Within r²SCAN, a Zn atom (bonded to 3 O and 1 H; to 4 O without the defect; 1.71 Å from the defect) (the lower in coupling of 2 such) at an O vacancy holding two H (charge 0; as two H on metals; the missing O was bonded to 1 Ga and 3 Zn; nearest metals Ga at 1.8 Å, Zn at 2.0 Å, Zn at 2.7 Å, Zn at 2.8 Å and Zn at 3.1 Å) in amorphous Ga-Zn oxide (Ga:Zn = 1:5) (remark: such values missed their lab check; a learned potential made the glass) is found to have a QCC C_Q for Zn-67 of -13.8 MHz and an electric field gradient asymmetry parameter of 0.17.

Within r²SCAN, a Zn atom (bonded to 5 O at 1.93 to 2.41 Å) in amorphous In-Zn oxide (In:Zn = 1:3) (defect-free, quenched sample 6) (remark: such values missed their lab check; a learned potential made the glass) is found to have a QCC C_Q for Zn-67 of -25.3 MHz and an electric field gradient asymmetry parameter of 0.44.